Simulation summary

At the HSE06 level, Fe on Hf's site in HfZrO4 in P-1 (an ordered alloy) (remark: this method missed its lab check on levels) shows an emission FWHM at 300 K for hole capture in charge state -2 of 0.64 eV.